{"compound": "HfO₂ on In₃GaZn₂O₈ (both amorphous)", "system": "Ga atom (bonded to 1 H at 1.69 Å and 3 O at 1.79 to 1.85 Å; bonded to the added H; 1.0 Å into the amorphous In3GaZn2O8 from the interface) at an O vacancy with added 2 H (charge +2; 0.4 Å into the amorphous In3GaZn2O8 from the interface) in a stack", "method": "HSE06", "remark": "one small model of the interface", "IAO-derived net atomic charge q(Ga) in the ground state [e]": 0.88}
{"compound": "Al₀.₂₅Ga₀.₇₅N grown pseudomorphically on GaN(0001)", "system": "Ga atom (bonded to 3 N at 1.96 to 2.00 Å; 1.9 Å from the defect's centre; 3.5 Å into the Al0.25Ga0.75N from the interface at the N face (000-1) of GaN) at an N vacancy (charge 0; spin moment 1 μB; 4.1 Å into the Al0.25Ga0.75N from the interface at the N face (000-1) of GaN) in a stack", "method": "HSE06", "remark": "one small model of the interface; the alloy is an ordered stand-in", "IAO-derived net atomic charge q(Ga) in the ground state [e]": 0.60}
{"compound": "HfO₂ on InGaZnO₄ (both amorphous)", "system": "Ga atom (bonded to 4 O at 1.79 to 1.92 Å; 2.7 Å from the defect's centre; 6.8 Å into the amorphous InGaZnO4 from the interface) at an O vacancy (charge +2; 6.3 Å into the amorphous InGaZnO4 from the interface) in a stack", "method": "HSE06", "remark": "one small model of the interface; includes a wider rearrangement of the stack; atoms move off their sites", "IAO-derived net atomic charge q(Ga) in the ground state [e]": 1.06}
{"compound": "Al₂SiO₅-covered GaN(0001)", "system": "Ga atom (bonded to 1 H at 1.78 Å and 4 N at 1.97 to 2.02 Å; bonded to the added H; 4.2 Å into the GaN from the interface at the N face (000-1) of GaN) at interstitial H (charge -1; 4.9 Å into the GaN from the interface at the N face (000-1) of GaN) in a stack", "method": "HSE06", "remark": "one small model of the interface", "IAO-derived net atomic charge q(Ga) in the ground state [e]": 0.82}
{"compound": "GaN capped with SiO₂ on its polar surfaces", "system": "Ga atom (bonded to 2 O at 1.78 to 1.95 Å and 2 N at 1.92 to 1.93 Å; 2.0 Å from the defect's centre; 0.7 Å into the GaN from the interface at the Ga face (0001) of GaN) at an N vacancy (charge -1; 1.3 Å into the GaN from the interface at the Ga face (0001) of GaN) in a stack", "method": "HSE06", "remark": "one small model of the interface; atoms move off their sites", "IAO-derived net atomic charge q(Ga) in the ground state [e]": 0.99}